1. monoclinic Ga₂O₃, Ca–Cl defect pair (Ca_Ga–Cl_O), charge +2, spin 1, on the Ga site with 4 O at a mean 1.84 Å and the O site with 3 Ga at a mean 1.91 Å, about C1 symmetry: r2SCAN on HSE06 geometries total spin-up minus spin-down population of the Ca atoms 0.01 electrons, total spin-up minus spin-down population of the Cl atoms 0.01 electrons, total spin-up minus spin-down population of the Ga atoms -0.04 electrons, total spin-up minus spin-down population of the O atoms 2.03 electrons